First-principles data

Calculations on ThTiBr8 (Cm) with r2SCAN+rVV10 with independent particles and HSE06's gap, where absorption reaches 1 per μm (remark: by direct transitions alone, 0.26 eV above the indirect gap) yield an optical absorption edge taken at α = 1 μm⁻¹ of 3.33 eV. With r2SCAN+D4, we obtain for Ge$_2$Br (P-3m1) a CBM effective mass of 0.12 m₀.